First-principles data

* BaCr2Sb2S (P4/mmm): PET-OMat-S (machine-learned potential) lowest optical phonon at the zone centre (negative if imaginary) 26.69 cm⁻¹
* HgGeI$_{4}$, sheet: DFT (PBEsol) lowest optical phonon at the zone centre (negative if imaginary) 29.79 cm⁻¹
* zinc blende ZnS, +0.75% shear strain between [001] and [110]: DFT (PBEsol) lowest optical phonon at the zone centre (negative if imaginary) 279.8 cm⁻¹, mean electronic relative permittivity 6.064, long-wavelength refractive index (mean over directions) 2.462 [measured: unstrained ZnS (zincblende, F-43m): electronic permittivity = 5.07, refractive index = 2.37 (average index)]
* VPtNi (Pmmm): DFT (PBEsol) lowest optical phonon at the zone centre (negative if imaginary) 83.59 cm⁻¹
* NiAs-type MnSe (P63/mmc): DFT (PBE) lowest optical phonon at the zone centre (negative if imaginary) 83.26 cm⁻¹
* HfSSe, sheet, -0.5% biaxial strain in its plane: DFT (PBEsol) lowest optical phonon at the zone centre (negative if imaginary) 107.1 cm⁻¹
* rhombohedral antimony (R$\bar{3}$m), at 8 GPa: DFT (PBE) lowest optical phonon at the zone centre (negative if imaginary) 68.81 cm⁻¹
* Fe$_{6}$Co (C2/m): PET-OMat-S (machine-learned potential) lowest optical phonon at the zone centre (negative if imaginary) 122.4 cm⁻¹
* InGaAlP$_{3}$ (P3m1): DFT (PBEsol) lowest optical phonon at the zone centre (negative if imaginary) 57.15 cm⁻¹
* melonite (nickel ditelluride), +0.75% biaxial strain in the (10-10) plane: DFT-LDA lowest optical phonon at the zone centre (negative if imaginary) 85.28 cm⁻¹
* AgNaF$_{2}$ (R$\bar{3}$m): DFT (PBEsol) lowest optical phonon at the zone centre (negative if imaginary) 81.43 cm⁻¹, mean electronic relative permittivity 2.963, long-wavelength refractive index (mean over directions) 1.722
* BaSnHf$_{2}$O$_{6}$ (Pmm2): SevenNet-0 (machine-learned potential) lowest optical phonon at the zone centre (negative if imaginary) 47.59 cm⁻¹
* MoSTe (R3m), at 2 GPa: DFT-LDA lowest optical phonon at the zone centre (negative if imaginary) 166.4 cm⁻¹
* In$_{3}$Al$_{2}$N$_{4}$Sb (Cm): DFT (r2SCAN) lowest optical phonon at the zone centre (negative if imaginary) 67.27 cm⁻¹
* HfZrC2 (R-3m), +1% biaxial strain in the (0001) plane: PET-MAD-S 1.6 (machine-learned potential) lowest optical phonon at the zone centre (negative if imaginary) 135.7 cm⁻¹
* orthorhombic arsenic, at 0.5 GPa: r2SCAN+rVV10 (remark: doubtful: it relaxed to a cell whose proportions differ from the given one's by over 8%) lowest optical phonon at the zone centre (negative if imaginary) 51.15 cm⁻¹
* MnBC (P-6m2): MACE-MPA-0 (machine-learned potential) lowest optical phonon at the zone centre (negative if imaginary) 161.3 cm⁻¹
* KYS2 (R-3m): DFT (PBE) lowest optical phonon at the zone centre (negative if imaginary) 99.30 cm⁻¹, mean electronic relative permittivity 4.783, long-wavelength refractive index (mean over directions) 2.187, birefringence (extraordinary less ordinary index) -0.284
* NbWS4 (P-6m2), +1.5% biaxial strain in the (0001) plane: PBE+D3(BJ) lowest optical phonon at the zone centre (negative if imaginary) 26.36 cm⁻¹
* δ-AuSn (P6$_{3}$/mmc), +1% uniaxial strain along [11-20]: DFT (r2SCAN) lowest optical phonon at the zone centre (negative if imaginary) 48.51 cm⁻¹
* rutile tin dioxide (P4$_{2}$/mnm), -3% uniaxial strain along [001]: DFT-LDA lowest optical phonon at the zone centre (negative if imaginary) 79.25 cm⁻¹
* ordered Na$_{0.5}$Li$_{0.5}$C (Imm2), +3% biaxial strain in the (010) plane, other dimensions held: PBE+D4 (remark: doubtful) lowest optical phonon at the zone centre (negative if imaginary) 182.2 cm⁻¹
* Cs2PbZnBr6 (Pmm2): DFT-LDA lowest optical phonon at the zone centre (negative if imaginary) -117.5 cm⁻¹
* sodium aurate (C2/m): DFT (PBE) lowest optical phonon at the zone centre (negative if imaginary) 101.4 cm⁻¹